Computed values

aqueous [Ta(C4H3O6)(OH)4]²⁻, octahedral, singlet, ligand bound by 1 alcohol O and 1 carboxyl O, protonated at alcohol O; ligand, in any protonation state: L-tartrate by B3LYP-D4/C-PCM with 12 explicit outer waters -> average Ta–O_alc distance 1.970 Å, avg. d(Ta–O_carboxyl) 2.197 Å, mean tantalum–oxygen distance for coordinated OH⁻ 1.979 Å, number of solute–H···OH₂ hydrogen bonds to the outer waters 3, number of H-bonds accepted from outer-shell waters 9